Simulation summary

Q: What does DFT-PBEsol give for the (010) surface of In3GaAlP5 (space group Imm2) (6.0 Å film)?
A: The γ_surf is 0.82 J m-2.

Task: estimate the SevenNet-l3i5 (machine-learned potential) result for PdPt3Ge4 (space group Pm).
Answer: bulk modulus K 129 GPa